Calculated properties

| Compound | Case | Theory | Remark | Ideal coercive field from the steepest point of the switching energy profile, forward [MV/cm] | Backward intrinsic coercive field (maximum-slope estimate from the switching path) [MV/cm] |
|---|---|---|---|---|---|
| Ca and Hf co-doped wurtzite AlN (8.33% and 8.33% of cation sites, respectively) | (0001) film at -2% biaxial strain, one quasi-random Al40Ca4Hf4N48 cell, uniform polarization reversal through the layered hexagonal structure | DFT (LDA) | the same calculation in r2SCAN+rVV10 missed its lab check; real films switch at far lower fields | 38.7 | 36.9 |
| Zn and Zr co-doped wurtzite AlN (16.7% and 16.7% of cation sites, respectively) | (0001) film at 0% biaxial strain, one quasi-random Al32Zn8Zr8N48 cell, uniform polarization reversal through the layered hexagonal structure | DFT-PBEsol | the same calculation in r2SCAN+rVV10 missed its lab check; real films switch at far lower fields | 24.6 | 24.4 |
| Li and Ti co-doped wurtzite AlN (8.33% and 16.7% of cation sites, respectively) | stress-free, one quasi-random Al36Ti8Li4N48 cell, uniform polarization reversal through the layered hexagonal structure | DFT-PBEsol | the same calculation in r2SCAN+rVV10 missed its lab check; real films switch at far lower fields | 10.5 | 11.9 |
| Y,W-codoped polar orthorhombic ZrO2 (Pca2₁) with 6.25% Y and 3.12% W on the cation sites | stress-free, one quasi-random Zr29Y2WO64 cell, uniform polarization reversal through the tetragonal structure | DFT (r2SCAN) | the same calculation in r2SCAN+rVV10 missed its lab check; real films switch at far lower fields | 7.9 | 7.4 |
| Gd,F-codoped polar orthorhombic ZrO2 (Pca2₁) with Gd on 12.5% of cation sites and F on 6.25% of anion sites | stress-free, one quasi-random Zr28Gd4O60F4 cell, uniform polarization reversal with oxygen crossing the cation planes, through Pbcm | DFT (LDA) | the same calculation in r2SCAN+rVV10 missed its lab check; real films switch at far lower fields | 15.3 | 15.0 |
| ZrO2:N,H in the polar Pca21 orthorhombic phase, 3.12% N and 3.12% H anion-site substitution | stress-free, Zr32O60N2H2 cell, uniform polarization reversal with the polar and spacer layers swapping roles | DFT (r2SCAN) | the same calculation in r2SCAN+rVV10 missed its lab check; real films switch at far lower fields | 9.6 | 4.5 |
| wurtzite Al0.75Sc0.25N in which Ca replaces 4.17% of the cations and O replaces 4.17% of the anions | stress-free, one quasi-random Al34Sc12Ca2N46O2 cell, uniform polarization reversal through the layered hexagonal structure | DFT (LDA) | the same calculation in r2SCAN+rVV10 missed its lab check; real films switch at far lower fields | 12.0 | 11.6 |
| w-AlN with 6.25% Zr and 2.08% compensating vacancies on the cation sublattice | (0001) film at +1% biaxial strain, one quasi-random Al44Zr3N48 cell, uniform polarization reversal through the layered hexagonal structure | r2SCAN+rVV10 | this method missed its lab check; real films switch at far lower fields | 26.7 | 26.8 |
| polar orthorhombic (Pca21) ZrO2 with La on 6.25% of the cation sites and Nb on 6.25% of the cation sites | (001) film at 0% biaxial strain, one quasi-random Zr28La2Nb2O64 cell, uniform polarization reversal through the tetragonal structure | DFT (LDA) | the same calculation in r2SCAN+rVV10 missed its lab check; real films switch at far lower fields | 6.6 | 7.1 |
| polar orthorhombic ZrO2 (space group Pca2₁) | (011) film at -1% biaxial strain, uniform polarization reversal with the polar and spacer layers swapping roles | DFT (r2SCAN) | the same calculation in r2SCAN+rVV10 missed its lab check; real films switch at far lower fields | 9.7 | 9.7 |
| erbium-doped HfO2 in the polar Pca2_1 phase, Er on 6.25% of cation sites with compensating V_O on 1.56% of O sites | (001) film at 0% biaxial strain, one quasi-random Hf30Er2O63 cell, uniform polarization reversal with the polar and spacer layers swapping roles | r2SCAN+rVV10 | this method missed its lab check; real films switch at far lower fields | 14.5 | 10.9 |
| polar orthorhombic (Pca21) HfO2 with Ca on 6.25% of the cation sites and Ta on 12.5% of the cation sites | stress-free, one quasi-random Hf26Ta4Ca2O64 cell, uniform polarization reversal through the tetragonal structure | r2SCAN+rVV10 | this method missed its lab check; real films switch at far lower fields | 13.7 | 17.1 |
| wurtzite GaN with 16.7% In on the cation sublattice | (0001) film at +2% biaxial strain, one quasi-random Ga40In8N48 cell, uniform polarization reversal through the layered hexagonal structure | DFT-PBEsol | the same calculation in r2SCAN+rVV10 missed its lab check; real films switch at far lower fields | 35.1 | 35.1 |
| gadolinium-doped HfO2 in the polar Pca2_1 phase, Gd on 12.5% of cation sites with compensating V_O on 3.12% of O sites | (001) film at -2% biaxial strain, one quasi-random Hf28Gd4O62 cell, uniform polarization reversal with oxygen crossing the cation planes, through Pbcm | DFT (r2SCAN) | the same calculation in r2SCAN+rVV10 missed its lab check; real films switch at far lower fields | 22.2 | 17.3 |
| polar orthorhombic (Pca21) Hf0.5Zr0.5O2 with uncompensated vacancies on 3.12% of the O sites | (111) film at +2% biaxial strain, one quasi-random Hf16Zr16O62 cell, uniform polarization reversal with the polar and spacer layers swapping roles | DFT-PBEsol | the same calculation in r2SCAN+rVV10 missed its lab check; another path to the same state is lower; real films switch at far lower fields | 15.0 | 11.7 |
| scandium-doped HfO2 in the polar Pca2_1 phase, Sc on 6.25% of cation sites with compensating V_O on 1.56% of O sites | (111) film at -1% biaxial strain, one quasi-random Hf30Sc2O63 cell, uniform polarization reversal with the polar and spacer layers swapping roles | r2SCAN+rVV10 | this method missed its lab check; real films switch at far lower fields | 15.9 | 14.3 |
| polar orthorhombic (Pca21) HfO2 with La on 6.25% of the cation sites and compensating vacancies on 1.56% of the O sites | (001) film at +2% biaxial strain, one quasi-random Hf30La2O63 cell, uniform polarization reversal with oxygen crossing the cation planes, through Pbcm | DFT (r2SCAN) | the same calculation in r2SCAN+rVV10 missed its lab check; real films switch at far lower fields | 17.7 | 17.8 |
| gallium-doped Hf0.25Zr0.75O2 in the polar Pca2_1 phase, Ga on 6.25% of cation sites with compensating V_O on 1.56% of O sites | stress-free, one quasi-random Zr23Hf7Ga2O63 cell, uniform polarization reversal with oxygen crossing the cation planes, through Pbcm | r2SCAN+rVV10 | this method missed its lab check; real films switch at far lower fields | 15.4 | 13.5 |
| lanthanum-doped Hf0.25Zr0.75O2 in the polar Pca2_1 phase, La on 12.5% of cation sites with compensating V_O on 3.12% of O sites | stress-free, one quasi-random Zr21Hf7La4O62 cell, uniform polarization reversal with oxygen crossing the cation planes, through Pbcm | DFT (r2SCAN) | the same calculation in r2SCAN+rVV10 missed its lab check; the polar phase is strongly distorted; includes an atom's hop to another site; real films switch at far lower fields | 15.2 | 16.3 |
| Sr and Zr co-doped wurtzite AlN (8.33% and 8.33% of cation sites, respectively) | stress-free, one quasi-random Al40Sr4Zr4N48 cell, uniform polarization reversal through the layered hexagonal structure | DFT (r2SCAN) | the same calculation in r2SCAN+rVV10 missed its lab check; real films switch at far lower fields | 34.6 | 28.3 |
| polar orthorhombic (Pca21) Hf0.5Zr0.5O2 with Y on 6.25% of the cation sites and H on 3.12% of the anion sites | stress-free, one quasi-random Hf15Zr15Y2O62H2 cell, uniform polarization reversal with the polar and spacer layers swapping roles | r2SCAN+rVV10 | this method missed its lab check; another path to the same state is lower; real films switch at far lower fields | 17.3 | 12.4 |
| Hf0.5Zr0.5O2 in the polar orthorhombic phase (space group Pca2_1, No. 29) with uncompensated V_O on 1.56% of O sites | (001) film at +2% biaxial strain, one quasi-random Hf16Zr16O63 cell, uniform polarization reversal with oxygen crossing the cation planes, through Pbcm | DFT (LDA) | the same calculation in r2SCAN+rVV10 missed its lab check; real films switch at far lower fields | 13.7 | 13.7 |
| Zn and Zr co-doped wurtzite GaN (8.33% and 8.33% of cation sites, respectively) | (0001) film at +2% biaxial strain, one quasi-random Ga40Zn4Zr4N48 cell, uniform polarization reversal through the layered hexagonal structure | DFT (LDA) | the same calculation in r2SCAN+rVV10 missed its lab check; real films switch at far lower fields | 29.8 | 30.1 |
| polar orthorhombic (Pca21) Hf0.75Zr0.25O2 with Ca on 3.12% of the cation sites and compensating vacancies on 1.56% of the O sites | stress-free, one quasi-random Hf23Zr8CaO63 cell, uniform polarization reversal through the tetragonal structure | DFT (LDA) | the same calculation in r2SCAN+rVV10 missed its lab check; real films switch at far lower fields | 11.5 | 10.8 |
| wurtzite ZnS with Ca on 8.33% of the cation sites | stress-free, one quasi-random Zn44Ca4S48 cell, uniform polarization reversal through the layered hexagonal structure | r2SCAN+rVV10 | this method missed its lab check; real films switch at far lower fields | 28.4 | 28.6 |
| neodymium-doped HfO2 in the polar Pca2_1 phase, Nd on 6.25% of cation sites with compensating V_O on 1.56% of O sites | (111) film at -2% biaxial strain, one quasi-random Hf30Nd2O63 cell, uniform polarization reversal through the tetragonal structure | DFT (r2SCAN) | the same calculation in r2SCAN+rVV10 missed its lab check; real films switch at far lower fields | 9.2 | 8.1 |
| wurtzite AlN in which Ti replaces 2.08% of the cations and C replaces 2.08% of the anions | stress-free, one quasi-random Al47TiCN47 cell, uniform polarization reversal through the layered hexagonal structure | DFT (r2SCAN) | the same calculation in r2SCAN+rVV10 missed its lab check; real films switch at far lower fields | 31.2 | 29.6 |
| polar orthorhombic Hf0.5Zr0.5O2 (space group Pca2₁) | (011) film at -1% biaxial strain, one quasi-random Hf16Zr16O64 cell, uniform polarization reversal with the polar and spacer layers swapping roles | DFT (LDA) | the same calculation in r2SCAN+rVV10 missed its lab check; real films switch at far lower fields | 13.9 | 13.9 |
| polar orthorhombic (Pca21) HfO2 with Al on 6.25% of the cation sites and W on 3.12% of the cation sites | stress-free, one quasi-random Hf29Al2WO64 cell, uniform polarization reversal with oxygen crossing the cation planes, through Pbcm | DFT (r2SCAN) | the same calculation in r2SCAN+rVV10 missed its lab check; real films switch at far lower fields | 17.4 | 16.3 |
| polar orthorhombic (Pca21) ZrO2 with Ga on 3.12% of the cation sites and V on 3.12% of the cation sites | stress-free, one quasi-random Zr30GaVO64 cell, uniform polarization reversal through the tetragonal structure | DFT-PBEsol | the same calculation in r2SCAN+rVV10 missed its lab check; real films switch at far lower fields | 7.7 | 6.4 |
| polar orthorhombic (Pca21) Hf0.5Zr0.5O2 with Sr on 6.25% of the cation sites and Nb on 12.5% of the cation sites | stress-free, one quasi-random Hf13Zr13Nb4Sr2O64 cell, uniform polarization reversal with the polar and spacer layers swapping roles | DFT (r2SCAN) | the same calculation in r2SCAN+rVV10 missed its lab check; another path to the same state is lower; real films switch at far lower fields | 7.3 | 6.6 |
| strontium-doped HfO2 in the polar Pca2_1 phase, Sr on 6.25% of cation sites with compensating V_O on 3.12% of O sites | (001) film at +2% biaxial strain, one quasi-random Hf30Sr2O62 cell, uniform polarization reversal with oxygen crossing the cation planes, through Pbcm | DFT (LDA) | the same calculation in r2SCAN+rVV10 missed its lab check; real films switch at far lower fields | 17.6 | 17.6 |